DFT results

[LDA] Sc2IrCoO6 (P4mm): density of states within about 0.2 eV of the Fermi level = 0.492 states/eV per atom, spin polarisation near the Fermi level = -13.89 %, largest spin moment on one atom = 0.272 μB
[PBEsol] W2MoN3 (P-6m2), uniaxial [1-100] strain of -3%: density of states within about 0.2 eV of the Fermi level = 0.527 states/eV per atom, energy relative to the unstrained cell = 16.64 meV/atom, uniaxial stress, positive in tension = -17.84 GPa
[SCAN] CrMnTe2 (R3m): density of states within about 0.2 eV of the Fermi level = 0.403 states/eV per atom, mean Fermi velocity = 4.211 10⁵ m/s, spin polarisation near the Fermi level = 100 %, largest spin moment on one atom = 4.344 μB
[r²SCAN+rVV10] PdCuSn8 (C222), uniaxial [100] strain of +2.4%: density of states within about 0.2 eV of the Fermi level = 0.389 states/eV per atom
[PBE] B2 cobalt aluminide (Pm-3m), under 1.5 GPa: density of states within about 0.2 eV of the Fermi level = 0.422 states/eV per atom, mean Fermi velocity = 2.864 10⁵ m/s, Drude plasma energy (mean over directions) = 3.978 eV, resistivity times mean free path, ρλ (mean over directions) = 17.13 10⁻¹⁶ Ω m²
[rSCAN] TiMoS4 (P-6m2) (remark: doubtful): density of states within about 0.2 eV of the Fermi level = 0.144 states/eV per atom
[LDA] Ni3Ga2Sb2 (C2/m): density of states within about 0.2 eV of the Fermi level = 0.466 states/eV per atom
[PBEsol] ZrMoN2 (R-3m): density of states within about 0.2 eV of the Fermi level = 0.548 states/eV per atom, mean Fermi velocity = 4.804 10⁵ m/s
[r²SCAN] HfW (Pm-3m), (110) in-plane biaxial strain of +2.4%: density of states within about 0.2 eV of the Fermi level = 1.575 states/eV per atom, mean Fermi velocity = 4.915 10⁵ m/s, energy relative to the unstrained cell = 16.02 meV/atom, mean in-plane stress, positive in tension = 5.198 GPa
[PBEsol] Ag6InSn (Pmm2), +0.5% biaxial strain in the (100) plane: density of states within about 0.2 eV of the Fermi level = 0.306 states/eV per atom
[LDA] FeCoB2 (Pmn21), (001) in-plane biaxial strain of +3%: density of states within about 0.2 eV of the Fermi level = 0.691 states/eV per atom, spin polarisation near the Fermi level = -68.53 %, largest spin moment on one atom = 1.076 μB
[revPBE] PtFe5 (P-3m1): density of states within about 0.2 eV of the Fermi level = 1.033 states/eV per atom, spin polarisation near the Fermi level = -43.10 %, largest spin moment on one atom = 2.787 μB
[LDA] CuCo2CrO4 (C2/m), +0.5% biaxial strain in the (001) plane: density of states within about 0.2 eV of the Fermi level = 0.292 states/eV per atom, spin polarisation near the Fermi level = 6.87 %, largest spin moment on one atom = 3.392 μB
[r²SCAN] Cu2InAl3 (Fmm2): density of states within about 0.2 eV of the Fermi level = 0.327 states/eV per atom
[LDA] rock-salt ScSb (Fm-3m): density of states within about 0.2 eV of the Fermi level = 0.179 states/eV per atom, mean Fermi velocity = 7.047 10⁵ m/s
[PBE] Hf4S5Te2Se, sheet (remark: doubtful): density of states within about 0.2 eV of the Fermi level = 0.074 states/eV per atom
[PBE] Li4AuInGe2 (R-3m), in the unit cell of Li4AuInSn2: density of states within about 0.2 eV of the Fermi level = 0.354 states/eV per atom
[WC] 1T-palladium ditelluride, (0001) in-plane biaxial strain of -2%: density of states within about 0.2 eV of the Fermi level = 0.484 states/eV per atom
[PBE] In3AuSn (Cm): density of states within about 0.2 eV of the Fermi level = 0.402 states/eV per atom
[optB88-vdW] α′-Ag3In (remark: doubtful): density of states within about 0.2 eV of the Fermi level = 0.318 states/eV per atom
[PBEsol] Co2PdNiGe4 (Pm), (001) in-plane biaxial strain of +1.5%: density of states within about 0.2 eV of the Fermi level = 0.447 states/eV per atom, energy relative to the unstrained cell = 4.187 meV/atom, mean in-plane stress, positive in tension = 3.309 GPa
[PBEsol] Pb2BiNbO6 (P4/mmm): density of states within about 0.2 eV of the Fermi level = 0.176 states/eV per atom
[rev-vdW-DF2] SnGeN2 (P-6m2): density of states within about 0.2 eV of the Fermi level = 0.582 states/eV per atom
[PW91] TiCrCo4 (F-43m), (001) in-plane biaxial strain of -2.25%: density of states within about 0.2 eV of the Fermi level = 1.405 states/eV per atom, spin polarisation near the Fermi level = -11.06 %, largest spin moment on one atom = 2.695 μB